[r²SCAN+rVV10] C₂₈H₁₂F₂I₂N₄S₁₂ in P-1: volume = 13.9 Å³/atom
[r²SCAN] YSc2ZrO in P4/mmm: plasma frequency = 2.37 eV, rms Fermi velocity = 2.28 ×10⁵ m/s, resistivity times mean free path = 21.9 ×10⁻¹⁶ Ω m², lowest plasma frequency = 2.36 eV, highest plasma frequency = 2.39 eV, resistivity times mean free path along best axis = 21.0 ×10⁻¹⁶ Ω m²
[r²SCAN] Cu₂AmO₂(PO₄)₂ in C2/m: magnetic moment = 0.00 μB/atom
[r²SCAN] TbNi₂Si₂ (terbium nickel silicide) in I4/mmm: resistivity times mean free path along worst axis = 11.7 ×10⁻¹⁶ Ω m²